Computed values

When Ac3Cu4Si4 in Immm, no. 71 is calculated with r²SCAN, the ΔEf is -0.56 eV/atom.